Simulation summary

We ran DFT (r2SCAN) on Dion–Jacobson phase CsSr2Nb3O10 and found that its net spin moment is 0.00 Bohr magnetons per atom.
When AgBi2Se3Cl (space group #11) is calculated with r2SCAN+rVV10, the theoretical VBM–CBM gap is 0.71 eV.